Simulation summary

Formula	Functional	Remark	Result
the reaction PF* → F* + P* on Rh(211)	r2SCAN+rVV10//rev-vdW-DF2	the same calculation in rev-vdW-DF2 missed its lab check; the slab's lower magnetic state isn't used	E_a from the adsorbed reactant 0.98 eV
the reaction SiH2CH3* → CH3* + SiH2* on Si-terminated IrSi(011) (axes b < a < c)	rev-vdW-DF2	this method missed its lab check	E_a from the adsorbed reactant 0.86 eV
cyclo[CH₂CH₂CH₂CHCH]_ads → cyclo[CH₂CH₂CHCHCH]_ads + H_ads at the molybdenum (321) surface	optB88-vdW//rev-vdW-DF2	the same calculation in rev-vdW-DF2 missed its lab check	E_a from the adsorbed reactant 0.45 eV; transition-state energy relative to the gas-phase reactant -1.41 eV
IrO(CH₂CHCH₂)* → Ir(CH₂CHCH₂)* + O* on Ir(111)	rev-vdW-DF2	this method missed its lab check	E_a from the adsorbed reactant 0.45 eV
the reaction cyclo[CH(SiH3)CHCHCHCH]* → (Cp)* + SiH3* on Ru/Si-terminated CsCl-type RuSi(110)	rev-vdW-DF2	this method missed its lab check; it probably has a faster way to split	E_a from the adsorbed reactant 1.01 eV; transition-state energy relative to the gas-phase reactant -1.46 eV
N(CH₃)₃* → CH₃N(CH₂)CH₃* + H* on Pt(111)	rev-vdW-DF2	this method missed its lab check	E_a from the adsorbed reactant 0.74 eV; transition-state energy relative to the gas-phase reactant -0.67 eV
the reaction SiCl3N(CH3)2* → SiCl2N(CH3)2* + Cl* on Si-terminated NbSi2(10-12)	optB88-vdW//rev-vdW-DF2	the same calculation in rev-vdW-DF2 missed its lab check	E_a from the adsorbed reactant 0.62 eV; transition-state energy relative to the gas-phase reactant -0.22 eV
SiCl₃F_ads → SiCl₃_ads + F_ads on silicon-terminated CoSi₂(111)	r2SCAN+rVV10//rev-vdW-DF2	the same calculation in rev-vdW-DF2 missed its lab check	E_a from the adsorbed reactant 1.35 eV; transition-state energy relative to the gas-phase reactant 0.94 eV